Task: estimate the r2SCAN meta-GGA result for Ta5Al2C4N4 in P-3m1.
Answer: net magnetization 0.00 μ_B/atom